Ca2RuGa3 (space group R-3m) by r²SCAN → average DOS within approximately ±0.2 eV of the Fermi level 0.579 states/eV per atom, Drude ħω_p (rms average over x, y and z) 4.080 eV, intraband plasma frequency ωp (E ∥ ab) 4.241 eV, bare c-axis plasma frequency ωp,c 3.738 eV, direction-averaged ρλ 15.14 10⁻¹⁶ Ω m², ρλ figure of merit for basal-plane transport 14.15 10⁻¹⁶ Ω m²
trigonal tantalum niobium titanium nitride (TaNb₂TiN₄) (space group P3m1) by GGA-PBEsol (remark: without LO-TO splitting) → highest-frequency Γ mode without LO–TO splitting 632 cm-1
B2 ScIr by PET-OMAD-S (machine-learned potential) → isotropic shear modulus μ (Hill approximation) 64.04 GPa, Young's modulus (Voigt–Reuss–Hill average) 170.0 GPa, c11 218.1 GPa, c12 137.0 GPa, c44 86.99 GPa, VRH Poisson's ratio 0.327
tetragonal intermetallic MgScPt (space group I4mm) by GGA-PBEsol → calculated E_gap 0.00 eV
InBN2 (space group P-4m2) by PET-MAD-S 1.6 (machine-learned potential) (remark: without LO-TO splitting) → highest-frequency Γ mode without LO–TO splitting 904 cm-1
TiO2-II (space group Pbcn) by GGA-PBEsol → lowest q = 0 optical phonon frequency ν_opt (minus sign if imaginary) 145.1 cm-1, Tr(κL)/3 at 300 K 7.150 W/m-K, lattice thermal conductivity (κxx + κyy + κzz)/3 at 300 K with one isotope per element 7.175 W/m-K [experimental value: TiO2 (phase not stated): thermal conductivity = 3.4 W/(m K) (ceramic, commercial substrate)]
monoclinic Hg₂Zn₂Se₃Te (space group Cm), -1.2% biaxial strain parallel to (001) by r²SCAN (remark: without LO-TO splitting) → highest-frequency Γ mode without LO–TO splitting 215 cm-1
tetragonal barium silver telluride (BaAg₂Te₂) (space group I4/mmm) by TM → formation enthalpy -0.77 eV/atom
hexagonal potassium strontium antimonide (KSrSb) (space group P6₃/mmc) by mBEEF → volume per atom 35.9 Å³ per atom
tetragonal copper silver gallium selenide (CuAgGa₂Se₄) (space group I4̄) by GGA-PBEsol → bulk modulus B 65 GPa
orthorhombic intermetallic MoWAl (space group Fmm2) by GGA-PBEsol → Debye characteristic temperature from elastic data 386.3 K
orthorhombic AgCNSe (space group Pnnm), at the lattice parameters of AgCNS by GW (G₀W₀@HSE06) → calculated direct gap Eg,dir 3.712 eV
KRhTe2 (space group P-3m1) by HSE (remark: without LO-TO splitting) → highest-frequency Γ mode without LO–TO splitting 210 cm-1
rhombohedral rubidium sodium hydride (Rb₄NaH₅) (space group R3̄m) by GW (G₀W₀@r2SCAN) → calculated direct gap Eg,dir 5.359 eV
orthorhombic BaSrCd₄Ag₂Zn₂ (space group Amm2) by optB86b-vdW → average DOS within approximately ±0.4 eV of the Fermi level 0.560 states/eV per atom
orthorhombic titanium vanadium tungsten silicide (TiVWSi₆) (space group Fmm2) by GGA-PBEsol → calculated E_gap 0.00 eV
MgCd7SSe7 (space group P3m1) by HSEsol+SOC → calculated direct gap Eg,dir 1.409 eV
SrAu2GeS2Se2 (space group C2) by LDA (remark: doubtful: it includes the strain energy of another functional's geometry) → formation enthalpy -0.65 eV/atom
LuAl (space group Pm-3m) by HSEsol → calculated E_gap 0.00 eV
hexagonal intermetallic ZrAuGa (space group P6₃/mmc) by SCAN+rVV10 → volume per atom 17.7 Å³ per atom
Nb2O5 (space group C2/m) by HISS → calculated E_gap 4.75 eV [experimental value: Nb2O5 (phase not stated): band gap = 3.4 eV (approximate)]
tetragonal Ba₂HFCl₂ (space group P4̄m2) by r²SCAN → static dielectric constant κ 8.4
3R-Lu₂CCl₂, at p = 1.5 GPa by rVV10 (remark: without LO-TO splitting) → highest-frequency Γ mode without LO–TO splitting 538 cm-1
tetragonal strontium calcium silver nitride (SrCa₂AgN) (space group P4/mmm) by PET-OMAD-S (machine-learned potential) → formation enthalpy -0.53 eV/atom
rhombohedral indium gallium telluride (InGa₂Te₂) (space group R3m) by GGA-PBEsol → c33 67.73 GPa, c44 32.63 GPa, VRH Poisson's ratio 0.261, aggregate compressional wave velocity VP 3.364 km s⁻¹, speed of sound (shear waves, polycrystal) 1.913 km s⁻¹, Debye characteristic temperature from elastic data 214.4 K
Na2SrPbI6 (space group R3) by DSH → calculated direct gap Eg,dir 5.236 eV
tetragonal intermetallic Ag₉Au (space group P4/mmm) by GGA-PBEsol → volume per atom 16.7 Å³ per atom
cubic chromium silicide (Cr₃Si) (space group Pm3̄n), -1.2% biaxial strain parallel to (001) by r²SCAN (remark: without LO-TO splitting) → highest-frequency Γ mode without LO–TO splitting 451 cm-1
Ru5Pt3 (space group P-6m2) by HSEsol → average DOS within approximately ±0.2 eV of the Fermi level 0.857 states/eV per atom
monoclinic aluminum vanadium oxide (AlVO₄) (space group P2/c) by CHGNet 0.3.0 (machine-learned potential) → volume per atom 9.5 Å³ per atom
tetragonal barium aluminum silicide (BaAl₃Si) (space group I4mm) by LDA → average DOS within approximately ±0.4 eV of the Fermi level 0.386 states/eV per atom
monoclinic cesium tin zinc telluride (Cs₂SnZn₂Te₄) (space group C2/m) by r²SCAN → calculated direct gap Eg,dir 1.096 eV